Computed values

According to PBE+D3(BJ), an isolated sheet of cadmium chloride (two layers, turned 180°, Cl over Cl) has a binding energy of the two layers of 0.121 J/m².

According to rev-vdW-DF2, an isolated sheet of ordered In$_{0.5}$Ga$_{0.5}$S (two layers, parallel, S over a hollow) has a binding energy of the two layers of 0.253 J/m².

According to PBEsol+D3, an isolated sheet of ordered In$_{0.5}$Ga$_{0.5}$Te (two layers, turned 180°, Te over a hollow) has a binding energy of the two layers of 0.339 J/m².

According to rev-vdW-DF2, an isolated sheet of tungsten diselenide (two layers, parallel, Se over Se) has a binding energy of the two layers of 0.229 J/m².

According to PBE+D3(BJ), an isolated sheet of ordered AlSe$_{0.5}$S$_{0.5}$ (two layers, parallel, Se over Al) has a binding energy of the two layers of 0.272 J/m².

At the optB88-vdW level, an isolated sheet of MoSTe (two layers, turned 180°, S over Mo) shows a binding energy of the two layers of 0.416 J/m².

According to PBE+D3(BJ), a sheet of WSSe (two layers, parallel, S over W) has a binding energy of the two layers of 0.553 J/m².

At the rev-vdW-DF2 level, a sheet of MoTe2 (two layers, parallel, Te over a hollow) shows a binding energy of the two layers of 0.336 J/m².

According to SevenNet-l3i5+D3(BJ) (machine-learned potential), a sheet of MoSeTe (two layers, turned 180°, Se over Mo) has a binding energy of the two layers of 0.564 J/m².

At the PBEsol+D3 level, an isolated sheet of SnSSe (two layers, parallel, Se over S) shows a binding energy of the two layers of 0.190 J/m².

At the PBE+D3(BJ) level, an isolated sheet of indium monosulfide (two layers, turned 180°, S over S) shows a binding energy of the two layers of 0.178 J/m².

At the PBE+D3(BJ) level, a sheet of InTe (two layers, parallel, Te over Te) shows a binding energy of the two layers of 0.176 J/m².